DFT results

AcCo3Rb2F12 (R-3); r²SCAN+U; shortest Co–F bond length 1.95 angstrom; shortest Ac–F bond length 2.54 angstrom; shortest Rb–F bond length 2.71 angstrom
PtRh2Ta2 (C2/m); r2SCAN; shortest Ta–Pt bond length 2.71 angstrom; shortest Ta–Rh bond length 2.73 angstrom
Ca3Cu4 (Cmcm); r2SCAN; d_NN(Cu–Cu) 2.47 angstrom; shortest Ca–Cu bond length 2.92 angstrom
RuCaLi2Cl8 (P-1); r²SCAN+rVV10; shortest Ru–Cl bond length 2.29 angstrom; shortest Li–Cl bond length 2.32 angstrom; shortest Ca–Cl bond length 2.67 angstrom
La2MnSb4 (P-4m2); r²SCAN+rVV10; shortest Mn–Sb bond length 2.67 angstrom; d_NN(Sb–Sb) 3.13 angstrom; shortest La–Sb bond length 3.33 angstrom
PtZr2Ge2 (P4/mbm); r2SCAN; d_NN(Ge–Ge) 2.48 angstrom; shortest Pt–Ge bond length 2.56 angstrom; shortest Zr–Ge bond length 2.74 angstrom
NbTa2Sc3C6 (C2/m); r2SCAN; shortest Ta–C bond length 2.22 angstrom; shortest Nb–C bond length 2.23 angstrom; shortest Sc–C bond length 2.32 angstrom
gehlenite Al2Ca2SiO7; r2SCAN; shortest Si–O bond length 1.63 angstrom; shortest Al–O bond length 1.71 angstrom; shortest Ca–O bond length 2.39 angstrom
Na2BeSiO4 (P21/c); r2SCAN; shortest Be–O bond length 1.60 angstrom; shortest Si–O bond length 1.61 angstrom; shortest Na–O bond length 2.30 angstrom
CrKP2S7 (C2); r2SCAN; shortest P–S bond length 2.01 angstrom; shortest Cr–S bond length 2.41 angstrom; shortest K–S bond length 3.37 angstrom
PuSrCs2O4 (P2/m); r2SCAN; shortest Pu–O bond length 2.18 angstrom; shortest Sr–O bond length 2.53 angstrom; shortest Cs–O bond length 3.01 angstrom
CuPdCoTi (P4mm); r2SCAN; shortest Co–Cu bond length 2.52 angstrom; shortest Ti–Co bond length 2.56 angstrom; shortest Pd–Cu bond length 2.62 angstrom
WCaSrBaO6 (F-43m); r2SCAN; shortest W–O bond length 1.92 angstrom; shortest Ca–O bond length 2.25 angstrom; shortest Ba–O bond length 2.95 angstrom; shortest Sr–O bond length 2.95 angstrom
Sn3Pt4Ba2As (P-4m2); r2SCAN; shortest Pt–As bond length 2.67 angstrom; shortest Pt–Sn bond length 2.67 angstrom; shortest Ba–Sn bond length 3.49 angstrom
PuCaBr6 (R-3); r²SCAN+rVV10; shortest Pu–Br bond length 2.76 angstrom; shortest Ca–Br bond length 2.89 angstrom
C11H19NO6 (P21); r²SCAN+rVV10; shortest H–N bond length 1.01 angstrom; shortest C–H bond length 1.08 angstrom; shortest C–O bond length 1.21 angstrom
Sn2InSr2 (P4/mnc); r2SCAN; d_NN(Sn–Sn) 2.95 angstrom; shortest In–Sn bond length 3.15 angstrom; shortest Sr–Sn bond length 3.38 angstrom
KNa5Te3 (Cmcm); r²SCAN+rVV10; shortest Na–Te bond length 3.02 angstrom; d_NN(Na–Na) 3.13 angstrom; shortest K–Te bond length 3.66 angstrom
Pu2LiCs3Cl9 (P-3m1); r²SCAN+U; shortest Li–Cl bond length 2.60 angstrom; shortest Pu–Cl bond length 2.73 angstrom; shortest Cs–Cl bond length 3.78 angstrom
IrPdFeO6 (P-31c); r²SCAN+U; shortest Ir–O bond length 1.94 angstrom; shortest Fe–O bond length 1.96 angstrom; shortest Pd–O bond length 2.06 angstrom
AgBaSbSe3 (P21/m); r²SCAN+rVV10; shortest Ag–Se bond length 2.74 angstrom; shortest Sb–Se bond length 2.76 angstrom; shortest Ba–Se bond length 3.27 angstrom
Al2ZnAu4Ca (R-3m); r2SCAN; shortest Au–Al bond length 2.62 angstrom; shortest Au–Zn bond length 2.67 angstrom; shortest Ca–Au bond length 3.12 angstrom
Ti2Ni9Al (P4/mmm); r2SCAN; shortest Ni–Al bond length 2.49 angstrom; d_NN(Ni–Ni) 2.49 angstrom; shortest Ti–Ni bond length 2.50 angstrom
Mg3ScLa12 (P4/mmm); r2SCAN; d_NN(La–La) 3.63 angstrom; shortest La–Mg bond length 3.64 angstrom; shortest La–Sc bond length 3.65 angstrom